Calculated properties

Calculations on tetragonal BaZn₂P₂ in #139 with r2SCAN shifted to the HSE06 gap yield a calculated onset above band gap of 0.49 eV, an onset of direct absorption at 10 per μm of 2.64 eV, a direct absorption at 589 nm of 3.2 per μm and an efficiency of an ideal solar cell 0.5 μm thick by direct absorption of 11.3 %.
With r2SCAN shifted to the HSE06 gap, we obtain for hexagonal NaTaO₂ in #194 a calculated onset above band gap of 0.24 eV, an onset of direct absorption at 10 per μm of 2.85 eV, a direct absorption at 589 nm of 0.00 per μm and an efficiency of an ideal solar cell 0.5 μm thick by direct absorption of 9.9 %.
With r2SCAN+U shifted to the HSE06 gap, we obtain for tetragonal MnCrSnO₆ in #102 a calculated onset above band gap of 0.10 eV, an onset of direct absorption at 10 per μm of 2.36 eV, a direct absorption at 589 nm of 0.00 per μm and an efficiency of an ideal solar cell 0.5 μm thick by direct absorption of 15.3 %.
With r2SCAN+rVV10 shifted to the HSE06 gap, we obtain for monoclinic CeS₂Cl₂ in #12 a calculated onset above band gap of 0.17 eV, an onset of direct absorption at 10 per μm of 1.96 eV, a direct absorption at 589 nm of 16 per μm and an efficiency of an ideal solar cell 0.5 μm thick by direct absorption of 25.1 %.
Calculations on AcCrPoO6 in P-31c with r2SCAN shifted to the HSE06 gap yield a calculated onset above band gap of 0.20 eV, an onset of direct absorption at 10 per μm of 2.32 eV, a direct absorption at 589 nm of 0.058 per μm and an efficiency of an ideal solar cell 0.5 μm thick by direct absorption of 15.6 %.
Calculations on monoclinic Er₂Mo₃O₁₀(SeO₃)₂·H₂O in #11 with r2SCAN shifted to the HSE06 gap (remark: 4f levels left out) yield a calculated onset above band gap of 1.02 eV, an onset of direct absorption at 10 per μm of 4.19 eV, a direct absorption at 589 nm of 0.00 per μm and an efficiency of an ideal solar cell 0.5 μm thick by direct absorption of 2.0 %.
With r2SCAN+U shifted to the HSE06 gap, we obtain for triclinic SrCo(PO₄)₂ in #2 a calculated onset above band gap of 0.13 eV, an onset of direct absorption at 10 per μm of 1.10 eV, a direct absorption at 589 nm of 13 per μm and an efficiency of an ideal solar cell 0.5 μm thick by direct absorption of 27.6 %.
Calculations on SbAtBr2 in C2/m with r2SCAN+rVV10 shifted to the HSE06 gap yield a calculated onset above band gap of 0.07 eV, an onset of direct absorption at 10 per μm of 2.68 eV, a direct absorption at 589 nm of 0.00 per μm and an efficiency of an ideal solar cell 0.5 μm thick by direct absorption of 16.4 %.
With r2SCAN shifted to the HSE06 gap, we obtain for stannite-type Ag₂FeSnS₄ a calculated onset above band gap of 0.00 eV, an onset of direct absorption at 10 per μm of 2.21 eV, a direct absorption at 589 nm of 7.7 per μm and an efficiency of an ideal solar cell 0.5 μm thick by direct absorption of 28.3 %.
Calculations on monoclinic Cs₂Er₂HfTe₆ in #12 with r2SCAN+rVV10 shifted to the HSE06 gap (remark: 4f levels left out) yield a calculated onset above band gap of 0.70 eV, an onset of direct absorption at 10 per μm of 2.32 eV, a direct absorption at 589 nm of 0.74 per μm and an efficiency of an ideal solar cell 0.5 μm thick by direct absorption of 12.7 %.
With r2SCAN+rVV10 shifted to the HSE06 gap, we obtain for tetragonal NaTl₂NbSe₄ in #82 a calculated onset above band gap of 0.07 eV, an onset of direct absorption at 10 per μm of 2.60 eV, a direct absorption at 589 nm of 0.00 per μm and an efficiency of an ideal solar cell 0.5 μm thick by direct absorption of 11.9 %.
With r2SCAN+rVV10 shifted to the HSE06 gap, we obtain for monoclinic Tl₂OsBr₄F₂ in #12 a calculated onset above band gap of 0.07 eV, an onset of direct absorption at 10 per μm of 2.79 eV, a direct absorption at 589 nm of 1.3 per μm and an efficiency of an ideal solar cell 0.5 μm thick by direct absorption of 13.9 %.